DFT results

With r²SCAN, we obtain for HfMnCu<sub>3</sub>Zn (R3m) (remark: not the ground state) a calculated density of 9.654 g/cm³, a mean nearest-neighbor separation of 2.592 Å, a cell length a of 4.912 Å, a c-axis length of 12.09 Å, an average bond length from Cu to its 6 closest atoms of 2.459 Å and an average bond length from Mn to its 6 closest atoms of 2.463 Å. Calculations on Lu<sub>3</sub>N<sub>2</sub> (R-3m) with r²SCAN yield a calculated density of 11.10 g/cm³, a mean nearest-neighbor separation of 2.327 Å, a cell length a of 3.369 Å, a c-axis length of 25.23 Å and a mean radius of the first coordination shell around the lutetium site of 2.353 Å. Calculations on NbVNi4 (Cmmm) with r²SCAN yield a calculated density of 8.617 g/cm³, a mean nearest-neighbor separation of 2.511 Å, an average bond length from Nb to its 10 closest atoms of 2.539 Å and an average bond length from V to its 10 closest atoms of 2.530 Å. With r²SCAN, we obtain for Na<sub>2</sub>In<sub>2</sub>SiGe<sub>3</sub>O<sub>12</sub> (P1) a calculated density of 4.801 g/cm³, a mean nearest-neighbor separation of 1.810 Å, a cell length a of 5.547 Å, a b of 6.814 Å, a c-axis length of 6.877 Å and a mean distance d<sub>avg</sub> of the 8 nearest atoms from the Na site of 2.583 Å. With r²SCAN, we obtain for Nb<sub>5</sub>Cr (Cmmm) a calculated density of 8.428 g/cm³, a mean nearest-neighbor separation of 2.686 Å, a cell length a of 4.709 Å, a b of 13.34 Å, a c-axis length of 3.239 Å and an average bond length from Nb to its 8 closest atoms of 2.818 Å. Calculations on Na4BaP2 (R-3m) with HSE06 yield a calculated density of 2.734 g/cm³, a mean nearest-neighbor separation of 2.952 Å, a cell length a of 4.881 Å, a c-axis length of 25.72 Å and a mean distance d<sub>avg</sub> of the 10 nearest atoms from the P site of 3.147 Å. Calculations on BaZn<sub>2</sub>Al<sub>3</sub> (P6/mmm) with r²SCAN yield a calculated density of 4.651 g/cm³, a mean nearest-neighbor separation of 2.815 Å, a cell length a of 5.829 Å, a c-axis length of 4.235 Å and a mean distance d<sub>avg</sub> of the 6 nearest atoms from the Zn site of 2.705 Å. Calculations on In<sub>6</sub>SbAs<sub>5</sub> (Cm) with r²SCAN yield a calculated density of 5.465 g/cm³, a mean nearest-neighbor separation of 2.588 Å, a cell length a of 7.569 Å, a b of 13.12 Å, a c-axis length of 7.678 Å and a cell angle beta (conventional cell) of 109.1 °. Calculations on HgMn4S2Te3 (R3m) with r²SCAN (remark: not the ground state) yield a calculated density of 5.039 g/cm³, a mean nearest-neighbor separation of 2.575 Å, a cell length a of 4.321 Å, a c-axis length of 53.03 Å and a mean distance d<sub>avg</sub> of the 4 nearest atoms from the Mn site of 2.625 Å. With r²SCAN, we obtain for Na<sub>2</sub>YInO<sub>4</sub> (P2/m) a calculated density of 4.981 g/cm³, a mean nearest-neighbor separation of 2.292 Å, a cell length a of 5.710 Å, a b of 3.330 Å, a c-axis length of 5.828 Å and a cell angle beta (conventional cell) of 109.3 °. With r²SCAN, we obtain for KNaZn<sub>2</sub>As<sub>2</sub> (P-3m1) a calculated density of 3.993 g/cm³, a mean nearest-neighbor separation of 2.727 Å, a cell length a of 4.183 Å, a c-axis length of 9.405 Å and a mean distance d<sub>avg</sub> of the 3 nearest atoms from the As site of 2.416 Å. Calculations on Rb<sub>2</sub>MgSnSe<sub>4</sub> (I-4) with r²SCAN yield a calculated density of 3.901 g/cm³, a mean nearest-neighbor separation of 2.777 Å, a cell length a of 7.745 Å, a c-axis length of 8.941 Å and a mean distance d<sub>avg</sub> of the 4 nearest atoms from the Rb site of 3.471 Å.